When the gas-phase ion-pair formation e⁻ + AlMe2(NEt2) → AlMe(NEt2)⁺ + CH3⁻ + e⁻ is calculated with B2GP-PLYP-D3(BJ)//ωB97X-D3(BJ) (remark: not checked against measurements), the minimum energy thermochemically required for the reaction at 0 K is 9.27 eV.
We ran CCSD(T)//ωB97X-D3(BJ) on the gas-phase dissociative electron attachment e⁻ + RuEt(CO) → RuEt⁻ + CO (remark: not checked against measurements) and found that its minimum energy thermochemically required for the reaction at 0 K is 1.56 eV.
When the gas-phase dissociative ionization e⁻ + TaHF → TaH⁺ + F + 2 e⁻ is calculated with B2GP-PLYP-D3(BJ)//ωB97X-D3(BJ) (remark: not checked against measurements; a ground state's spin is unsure), the minimum energy thermochemically required for the reaction at 0 K is 13.56 eV.
When the gas-phase ion-pair formation e⁻ + SiCl3(NiPr2) → SiCl3⁻ + NiPr2⁺ (rearranged) + e⁻ is calculated with B2GP-PLYP-D3(BJ)//ωB97X-D3(BJ) (remark: not checked against measurements), the minimum energy thermochemically required for the reaction at 0 K is 6.33 eV.
When the gas-phase dissociative electron attachment e⁻ + WO2(NMe2)2 → WO2(NMe2)⁻ + NMe2 is calculated with ωB97M-V//ωB97X-D3(BJ) (remark: not checked against measurements), the minimum energy thermochemically required for the reaction at 0 K is 1.98 eV.
We ran ωB97M-V//ωB97X-D3(BJ) on dissociative ionization of gas-phase GeH₂ by electron impact to give GeH⁺ + H + 2e⁻ (remark: not checked against measurements) and found that its minimum energy thermochemically required for the reaction at 0 K is 10.58 eV.
We ran PBE0-D3(BJ)//ωB97X-D3(BJ) on the gas-phase dissociative ionization e⁻ + TiCl(OH)3 → TiCl(OH)2⁺ + OH + 2 e⁻ (remark: not checked against measurements) and found that its minimum energy thermochemically required for the reaction at 0 K is 12.27 eV.
We ran r2SCAN-D4//ωB97X-D3(BJ) on the gas-phase ion-pair formation e⁻ + CuF(dmap) → CuF⁻ + dmap⁺ (rearranged) + e⁻ (dmap: 1-dimethylamino-2-propoxo) (remark: not checked against measurements) and found that its minimum energy thermochemically required for the reaction at 0 K is 7.22 eV.
When the gas-phase dissociative ionization e⁻ + EtCHO → CH3CH2CO + H⁺ + 2 e⁻ (parent molecule: propanal) is calculated with PBE0-D3(BJ)//ωB97X-D3(BJ), the minimum energy thermochemically required for the reaction at 0 K is 17.30 eV.
We ran CCSD(T)//ωB97X-D3(BJ) on dissociative electron attachment to gas-phase BOCl yielding BO⁻ + Cl (remark: not checked against measurements) and found that its minimum energy thermochemically required for the reaction at 0 K is 2.54 eV.
We ran PBE0-D3(BJ)//ωB97X-D3(BJ) on the gas-phase ion-pair formation e⁻ + In(vinyl)2 → In(vinyl)⁺ + C2H3⁻ + e⁻ (remark: not checked against measurements) and found that its minimum energy thermochemically required for the reaction at 0 K is 8.26 eV.
When the gas-phase dissociative ionization e⁻ + MnMe(CO)4 → Mn(CO)4⁺ + CH3 + 2 e⁻ is calculated with PBE0-D3(BJ)//ωB97X-D3(BJ) (remark: not checked against measurements; a ground state's spin is unsure), the minimum energy thermochemically required for the reaction at 0 K is 9.12 eV.
When the gas-phase ion-pair formation e⁻ + ZrCpBr2 → ZrCpBr⁺ + Br⁻ + e⁻ is calculated with PBE0-D3(BJ)//ωB97X-D3(BJ) (remark: not checked against measurements), the minimum energy thermochemically required for the reaction at 0 K is 7.49 eV.
We ran PBE0-D3(BJ)//ωB97X-D3(BJ) on the gas-phase dissociative ionization e⁻ + WCl5(PMe3) → WCl5 + PMe3⁺ + 2 e⁻ (remark: not checked against measurements) and found that its minimum energy thermochemically required for the reaction at 0 K is 9.21 eV.
When the gas-phase dissociative electron attachment e⁻ + MgH(NHMe) → MgH⁻ + NHMe is calculated with CCSD(T)//ωB97X-D3(BJ) (remark: not checked against measurements), the minimum energy thermochemically required for the reaction at 0 K is 2.41 eV.
When the gas-phase dissociative electron attachment e⁻ + In(OMe)3 → In(OMe)2⁻ + OCH3 is calculated with B2GP-PLYP-D3(BJ)//ωB97X-D3(BJ) (remark: not checked against measurements), the minimum energy thermochemically required for the reaction at 0 K is 0.27 eV.
We ran r2SCAN-D4//ωB97X-D3(BJ) on dissociative electron attachment to gas-phase CoF₂(OH) yielding CoF(OH)⁻ + F (remark: not checked against measurements) and found that its minimum energy thermochemically required for the reaction at 0 K is 2.02 eV.
When the gas-phase dissociative ionization e⁻ + Zn(allyl)2 → Zn(allyl) + allyl⁺ + 2 e⁻ is calculated with PBE0-D3(BJ)//ωB97X-D3(BJ) (remark: not checked against measurements), the minimum energy thermochemically required for the reaction at 0 K is 10.38 eV.
We ran CCSD(T)//ωB97X-D3(BJ) on the gas-phase dissociative electron attachment e⁻ + Rh(CO)(NH3) → Rh(CO)⁻ + NH3 (remark: not checked against measurements) and found that its minimum energy thermochemically required for the reaction at 0 K is -0.03 eV.
We ran ωB97M-V//ωB97X-D3(BJ) on dissociative ionization of gas-phase AsHI by electron impact to give AsH⁺ + I + 2e⁻ (remark: not checked against measurements) and found that its minimum energy thermochemically required for the reaction at 0 K is 11.41 eV.
We ran PBE0-D3(BJ)//ωB97X-D3(BJ) on the gas-phase dissociative ionization e⁻ + RhCl(OH) → Rh(OH)⁺ + Cl + 2 e⁻ (remark: not checked against measurements; a ground state's spin is unsure) and found that its minimum energy thermochemically required for the reaction at 0 K is 11.86 eV.
We ran r2SCAN-D4//ωB97X-D3(BJ) on the dissociative (e, 2e) ionization of an isolated (InCl₃)2 cluster into InCl₃⁺ and InCl₃ (remark: not checked against measurements) and found that its minimum energy thermochemically required for the reaction at 0 K is 12.09 eV.
When the gas-phase dissociative ionization e⁻ + NEtMe → CH3NCHCH3 + H⁺ + 2 e⁻ (parent molecule: ethylmethylaminyl radical) is calculated with r2SCAN-D4//ωB97X-D3(BJ) (remark: not checked against measurements), the minimum energy thermochemically required for the reaction at 0 K is 15.03 eV.
We ran ωB97M-V//ωB97X-D3(BJ) on the gas-phase dissociative ionization e⁻ + WF3(OH) → WF3 + OH⁺ + 2 e⁻ (remark: not checked against measurements; a ground state's spin is unsure) and found that its minimum energy thermochemically required for the reaction at 0 K is 17.60 eV.
When the gas-phase dissociative electron attachment e⁻ + InHMe2 → InHMe⁻ + CH3 is calculated with B2GP-PLYP-D3(BJ)//ωB97X-D3(BJ) (remark: not checked against measurements), the minimum energy thermochemically required for the reaction at 0 K is 1.42 eV.
When the ionizing electron–Ru(C₆H₆)(C₄H₆) collision producing Ru(C₄H₆) + C₆H₆⁺ + 2e in the gas phase (ligand: butadiene) is calculated with ωB97M-V//ωB97X-D3(BJ) (remark: not checked against measurements), the minimum energy thermochemically required for the reaction at 0 K is 12.03 eV.
When dissociative ionization of gas-phase BF(OH₂) by electron impact to give B(OH₂)⁺ + F + 2e⁻ is calculated with CCSD(T)//ωB97X-D3(BJ) (remark: not checked against measurements; the neutral has a lower form), the minimum energy thermochemically required for the reaction at 0 K is 13.81 eV.
When the gas-phase ion-pair formation e⁻ + AsMe2(NCO) → AsMe(NCO)⁺ + CH3⁻ + e⁻ is calculated with B2GP-PLYP-D3(BJ)//ωB97X-D3(BJ) (remark: not checked against measurements), the minimum energy thermochemically required for the reaction at 0 K is 10.63 eV.
When the gas-phase dissociative electron attachment e⁻ + AsH2(SiMe3) → AsH(SiMe3) + H⁻ is calculated with ωB97M-V//ωB97X-D3(BJ) (remark: not checked against measurements), the minimum energy thermochemically required for the reaction at 0 K is 2.34 eV.
When the gas-phase ion-pair formation e⁻ + BeMe → Be⁺ + CH3⁻ + e⁻ is calculated with CCSD(T)//ωB97X-D3(BJ) (remark: not checked against measurements), the minimum energy thermochemically required for the reaction at 0 K is 11.31 eV.
We ran PBE0-D3(BJ)//ωB97X-D3(BJ) on the gas-phase dissociative electron attachment e⁻ + BClBr → BBr + Cl⁻ (remark: not checked against measurements) and found that its minimum energy thermochemically required for the reaction at 0 K is 0.33 eV.
When dissociative electron attachment to gas-phase SiH₂Br yielding SiHBr⁻ + H is calculated with B2GP-PLYP-D3(BJ)//ωB97X-D3(BJ) (remark: not checked against measurements), the minimum energy thermochemically required for the reaction at 0 K is 1.23 eV.